Simulation summary

* pristine cobalt (0001) substrate, surface Co atom (bonded to 9 Co, and to O of the adsorbate; 0.1 Å above the adsorbate-free surface's top heavy atom; one of 4 alike) beside intact adsorbed MoO2Cl2, adsorbate coverage of 1.19 per nm²: RPBE ΔSCF on r2SCAN+rVV10 geometries (remark: its lab check passed, but had no case like this; partly dissociated, with a bond stretched by over 18%; at best metastable, as a reacted form is lower; about the mean of a spin-split line) ΔEB(Co 2p3/2) relative to the substrate line -0.17 eV
* hydroxylated monoclinic HfO2(001) with 7.6 μ-OH per nm², after adsorbing 7.6 HCl/nm², 1.05 nm² supercell: r2SCAN+rVV10 number of severed backbonds in the slab cell 0.0
* bare W(110), W atom (in F5W; bonded to 5 F, and to 2 W of the surface) of the adsorbed product of the step WF6 → WF5* + F*, coverage 0.88 per nm²: RPBE ΔSCF on r2SCAN+rVV10 geometries (remark: not checked against measurements; the product may have lower forms; less sure for a transition metal in a compound) work-function-corrected W 4f7/2 binding energy shift vs. W with 6 bonded F neighbours in WF6 vapour (Φ of the adsorbate-free surface added) -7.77 eV
* a-InGaZnO (In:Ga:Zn = 1:3:2), Zn atom (bonded to 4 O; 3.99 Å from the defect) at an O vacancy (charge +2; the missing O was bonded to 1 In, 1 Ga and 1 Zn; nearest metals Zn at 2.4 Å, In at 2.9 Å, Ga at 3.2 Å, Ga at 3.3 Å and Ga at 3.4 Å): HSE06 on r2SCAN geometries (remark: such values missed their lab check; a learned potential made the glass) ⁶⁷Zn quadrupolar coupling constant C_Q 37.7 MHz
* near-interfacial H_i defect in an a-HfO2/a-In3GaZn2O8 stack, distance to interface 1 = 6.3 Å, in a-In3GaZn2O8, CN(O) = 1 at q = +1, CN(In) = 2 at q = -1: r2SCAN (remark: one site in one model; one charge is only metastable; the same calculation in HSE06 missed its lab check) (+1/0) charge transition level above the VBM of amorphous In3GaZn2O8 3.87 eV
* Y_Hf–V_O at the head-to-tail 90° (011) DW in o-HfO2 (Pca21), a twin that exchanges b and c, by the operation (a,c,b), charge +1, defect at (0.5, 0, 0.5) and (0.25, -0.25, 0.75) of the non-polar parent's cell, 3-fold O site, one defect per 74 Å² of wall, wall moving with oxygen staying in its cation tetrahedron: r2SCAN+rVV10 (remark: not checked against measurements; the periodic cell distorts the wall's potential step; the wall slides freely from some places; only estimated from the clean wall's barrier; uncorrected for its images' field, which can attract the wall) Ea for domain-wall motion past the defect (overall, easy direction) 1.035 eV, overall activation energy for the domain wall to cross the defect, harder direction 1.134 eV
* amorphous-phase In2O3, In atom (with a share of the trapped electrons; neighbours O at 2.14, 2.15, 2.17, 2.18 and 2.27 Å; nearest metal In at 3.12 Å; 2.39 Å from the defect) at an O vacancy (charge 0; the missing O was bonded to 3 In; nearest metals In at 1.9 Å, In at 2.4 Å, In at 3.1 Å, In at 3.7 Å and In at 3.8 Å): LAK on r2SCAN geometries (remark: such values missed their lab check, which had only other elements; a learned potential made the glass; the structure isn't a minimum in HSE06; it may ionize in a larger cell; includes a lasting rearrangement of the glass) ¹¹⁵In quadrupolar coupling constant C_Q 174 MHz, EFG tensor asymmetry 0.86
* gaseous VBr2⁻, anion of: vanadium dibromide: ωB97M-V//ωB97X-D3(BJ) spin multiplicity of the lowest electronic state 5
* slab model of the monoclinic Hf0.5Zr0.5O2 (010) surface (P21/c, free-standing, 6 cation layers), Hf and Zr on alternating planes, each surface covered with 4 H2O per 27 Å² cell: one-shot HSE06 on r2SCAN+rVV10 orbitals and geometries (remark: not checked against measurements) relative energy (references: bulk monoclinic P21/c and free H2O, 0 K) -205.9 meV per cation
* vapor-phase TaF3(OH) splitting into neutral TaF3 and OH fragments: r2SCAN-D4//ωB97X-D3(BJ) (remark: not checked against measurements) 0 K bond dissociation energy 4.93 eV
* P on the Si site at the (011) twin boundary in MnP-type NiSi, solute coverage 3.01 atoms/nm²: PBEsol + Landauer transport (remark: the same calculation in r2SCAN missed its lab check on pure metals' clean boundaries; may not be converged) ΔRA relative to the clean boundary 0.020 fΩ m², area-normalized resistance 1.80 fΩ m², mean electron reflectivity 50.7 %, Landauer–Büttiker conductance per unit area 0.2812 ×10¹⁵ S/m²
* gas-phase negative ion formation via e⁻ + InOI → InO + I⁻: B2GP-PLYP-D3(BJ)//ωB97X-D3(BJ) (remark: not checked against measurements) thermodynamic threshold (T = 0 K) -0.53 eV
* reaction Me-amd* → CH3NC(CH3)NCH2* + H* on Ni(111), Me-amd: N,N'-dimethylacetamidinate: rev-vdW-DF2 dTS(C-H), breaking bond 1.52 angstrom, magnitude of the imaginary vibrational wavenumber at the saddle point, slab kept rigid 981 cm-1, total net Bader charge of the adsorbed species in the TS geometry -0.50 e, ZPE difference between transition state and initial state -0.17 eV
* (100)-oriented LiF surface, reaction Li* + F* + SiH4(g) → LiH* + SiH3F(g) at a top Li atom (originally bonded to 5 F), 1.18 nm² supercell: rev-vdW-DF2//r2SCAN+rVV10 (remark: not checked against measurements) energy change on ligand uptake 1.46 eV
* NbCl5 adsorbed on the clean α-Al2O3(0001) surface, non-dissociative adsorption, θ = 0.73 nm⁻²: HSE06-D3//r2SCAN+rVV10 (remark: not checked against measurements; at best metastable, as a reacted form is lower in r2SCAN+rVV10) adsorption energy E_ads (negative = exothermic) -3.29 eV
* the gas-phase dissociation TiCl3(OSiMe3)⁺ → TiCl2(OSiMe3)⁺ (rearranged) + Cl: ωB97M-V//ωB97X-D3(BJ) (remark: not checked against measurements) dissociation energy D_0 1.87 eV
* AlRu (space group No. 221), surface step with line direction [001] on the (110) plane, single-height step on vicinal (430) with 14.7 Å wide terraces, no reconstruction, PBEsol lowest-energy edge at midpoint chemical potentials, minimum coordination number 8 at Al, 0.5 extra Al atoms per repeat unit with respect to the bulk and terraces: LDA on rescaled PBEsol geometries (remark: such dipoles came out smaller than the few measured ones) step dipole moment per repeat unit (positive when it reduces the work function) 0.221 D
* SiO2, primary Si recoil, α-quartz type, PKA coordinated by 4 O, 180-atom supercell, 0 K, recoil direction [-0.76 1 -0.24 0.7], 9° from the direction to a bonded neighbor, impact parameter 0.2 Å with the O atom 1.6 Å ahead, PKA energy 29.7 eV, single trajectory: RPBE on r2SCAN geometries (remark: not checked against measurements) trajectory's peak potential energy above that of the defect-free crystal 20.22 eV
* W at the Σ3 symmetric tilt boundary with (111) boundary plane and [1-10] tilt axis in fcc Rh, substitutional for Rh in the GB plane, 0.75 nm² per solute: r2SCAN (remark: this method missed its lab check) solute segregation energy, referenced to a substitutional site in bulk Rh (negative values favour segregation) -0.02 eV
* bare Ru(0001), tetraisopropoxohafnium adsorbed on a full inhibitor layer of butanethiol (bound by BuSH → C4H9S* + ½ H2; 5.7 per nm²), 1.57 nm² cell: r2SCAN+rVV10 (remark: not checked against measurements) ΔE_ads for the molecularly adsorbed state (negative = stable) -0.85 eV
* interstitial H near the interface of amorphous Al2O3 on amorphous SiO2, 3.5 Å into the amorphous SiO2 from interface 2, bonded to 1 O at charge +1, bonded to 2 Al at charge -1: TASK (remark: one site in one model; not converged with the cell's size; its depth differs with its charge; the same calculation in HSE06 missed its lab check) effective correlation energy U_eff at charge state 0 -2.56 eV
* amorphous-phase InGaZnO4, O atom (neighbours Ga at 1.88 Å (which has 5 O), Zn at 1.93 Å (5 O), In at 2.13 Å (6 O)), defect-free quenched configuration #7: HSE06 ΔSCF on r2SCAN geometries (remark: not checked against measurements; a learned potential made the glass) ΔEB(O 1s) with respect to the pristine-film O average -0.98 eV
* GaRu (space group No. 221), (112) APB, 1/2[11-1] translation, with the structure then moved off ideal parallel to the fault plane: r2SCAN (remark: this method missed its lab check) planar fault energy 615 mJ/m²
* gas-phase reaction NiCl2(OMe2) → NiCl2 + Me2O: PBE0-D3(BJ) Ni-O internuclear distance to the outgoing ligand in the undissociated reactant 2.020 angstrom, total Wiberg-Mayer bond order to the leaving ligand 0.21, relaxed force constant (1/compliance constant) of the scissile bond 104 N/m, q_Bader(leaving ligand) in the reactant 0.08 e, electronic bond dissociation energy without fragment relaxation 106 kJ/mol